r2SCAN gives ZnMn3Nb2O9 [P3c1] a Curie temperature of 78 K, a mean field temperature of 167 K, a Curie Weiss temperature of -198 K, a magnon bandwidth of 24 meV, a spin wave stiffness of 57 meV Å² and an exchange stiffness of 0.66 pJ/m.

r²SCAN+U gives Eu3P2S8 [R-3c] a Curie temperature of 1.5 K, a mean field temperature of 2.3 K, a Curie Weiss temperature of 2.3 K, a magnon bandwidth of 0.30 meV, a spin wave stiffness of 0.52 meV Å² and an exchange stiffness of 0.01 pJ/m.

r2SCAN predicts that ScCl [R-3m] has a Curie temperature of 170 K.

r2SCAN gives V2W [P-3m1] a Curie temperature of 23 K, a mean field temperature of 25 K, a Curie Weiss temperature of 25 K, a spin wave stiffness of 354 meV Å² and an exchange stiffness of 1.6 pJ/m.

r2SCAN predicts that Ta2Ni3Al [P63/mmc] has a Curie temperature of 228 K, a spin wave stiffness of 534 meV Å² and an exchange stiffness of 6.4 pJ/m.

r²SCAN+U gives NaEuAlH6 [F-43m] a Curie temperature of 15 K, a mean field temperature of 19 K, a Curie Weiss temperature of 19 K, a magnon bandwidth of 1.9 meV, a spin wave stiffness of 6.2 meV Å² and an exchange stiffness of 0.18 pJ/m.

r2SCAN gives CsOsNbO6 [Imma] a Curie temperature of 56 K.

r2SCAN predicts that E-Mg3Cr2Al18 has a Curie temperature of 252 K, a mean field temperature of 320 K, a Curie Weiss temperature of 320 K and a magnon bandwidth of 183 meV.

r2SCAN predicts that Sc8RhZn2 [C2/m] has a Curie temperature of 57 K.

r2SCAN gives A15 V3Si [Pm-3n] a Curie temperature of 18 K, a spin wave stiffness of 662 meV Å² and an exchange stiffness of 3.9 pJ/m.

r2SCAN gives TiHg2Cd [P4/mmm] a Curie temperature of 92 K, a mean field temperature of 110 K, a Curie Weiss temperature of 110 K and a magnon bandwidth of 126 meV.

r²SCAN+U gives Eu3InO [Pm-3m] a Curie temperature of 95 K, a mean field temperature of 143 K, a Curie Weiss temperature of 143 K and a magnon bandwidth of 20 meV.

r²SCAN+U gives EuCuScSeS2 [Cmcm] a Curie temperature of 5.9 K and a spin wave stiffness of 1.9 meV Å².

r2SCAN predicts that Ti2RuAl3 [P6_3/mmc] has a Curie temperature of 31 K, a mean field temperature of 54 K and a Curie Weiss temperature of 54 K.

r2SCAN gives SrSc5In3 [P6_3/mcm] a Curie temperature of 111 K, a mean field temperature of 201 K and a Curie Weiss temperature of 201 K.

r2SCAN gives trirutile-type LiV2F6 a Curie temperature of 140 K, a mean field temperature of 206 K, a Curie Weiss temperature of 206 K, a magnon bandwidth of 87 meV, a spin wave stiffness of 84 meV Å² and an exchange stiffness of 1.7 pJ/m.

r2SCAN predicts that Zr2MnFe [P4/mmm] has a Curie temperature of 763 K, a mean field temperature of 1020 K, a Curie Weiss temperature of 961 K, a magnon bandwidth of 386 meV, a spin wave stiffness of 958 meV Å² and an exchange stiffness of 19 pJ/m.

r2SCAN gives Ba2RhO4 [I4/mmm] a Curie temperature of 156 K.

r2SCAN gives Sr3ScHf2O9 [P-3m1] a Curie temperature of 70 K, a spin wave stiffness of 427 meV Å² and an exchange stiffness of 0.79 pJ/m.

r2SCAN predicts that Sc6ZnSb2 [P-62m] has a Curie temperature of 602 K.

r²SCAN+U gives RbEuPO4 [Pnma] a Curie temperature of 1.2 K, a mean field temperature of 1.7 K, a Curie Weiss temperature of 1.7 K, a magnon bandwidth of 0.21 meV, a spin wave stiffness of 0.46 meV Å² and an exchange stiffness of 0.01 pJ/m.

r2SCAN predicts that Sc4CSb2 [I4/mmm] has a Curie temperature of 127 K.

r2SCAN predicts that VBi [Pmma] has a Curie temperature of 404 K.

r2SCAN gives Ni2CoSb [P4/mmm] a Curie temperature of 307 K, a mean field temperature of 335 K and a Curie Weiss temperature of 335 K.